First-principles data

Zr2WTiSe8 in C2/m, 2D form, 2 layers by DFT-LDA → work function 5.44 eV
AgCrS2 in R3m, (11-20) surface, 5.3 Å film by GGA-PBE → work function 5.07 eV